PBEsol run on trigonal Zr2Ni4GaSb [P-3m1, no. 164] (remark: without LO-TO splitting) finished: highest Γ-point phonon frequency = 249 cm-1
PBEsol run on Sc5Co4Pd [P4/mmm] (remark: without LO-TO splitting) finished: highest Γ-point phonon frequency = 307 cm-1
PBEsol run on TiCoGe [Pnma] (remark: without LO-TO splitting) finished: highest Γ-point phonon frequency = 327 cm-1
PBEsol run on orthorhombic MgLa2Co2 [Immm, no. 71] (remark: without LO-TO splitting) finished: highest Γ-point phonon frequency = 241 cm-1
PBEsol run on orthorhombic GaAl2PSb2 [Imm2, no. 44] (remark: without LO-TO splitting) finished: highest Γ-point phonon frequency = 419 cm-1
PBEsol run on tetragonal Ag4TeO5 [I4/m, no. 87] (remark: without LO-TO splitting) finished: highest Γ-point phonon frequency = 672 cm-1
EAM (force field) run on tetragonal Co2Ni3Cu2 [I4mm, no. 107] (remark: without LO-TO splitting) finished: highest Γ-point phonon frequency = 308 cm-1
PBEsol run on tetragonal BeZn4S5 [I-4m2, no. 119] (remark: without LO-TO splitting) finished: highest Γ-point phonon frequency = 560 cm-1
PBEsol run on Ga3Al2SbN3As3 [P31m] (remark: without LO-TO splitting) finished: highest Γ-point phonon frequency = 635 cm-1
PET-OMat-S (machine-learned potential) run on tetragonal Ti3CrRu4 [P4/mmm, no. 123] (remark: without LO-TO splitting) finished: highest Γ-point phonon frequency = 349 cm-1
PBEsol run on tetragonal V5W2Cr [I4/mmm, no. 139] (remark: without LO-TO splitting) finished: highest Γ-point phonon frequency = 318 cm-1
PBEsol run on tetragonal Ta5W4Pt [P4/mmm, no. 123] (remark: without LO-TO splitting) finished: highest Γ-point phonon frequency = 196 cm-1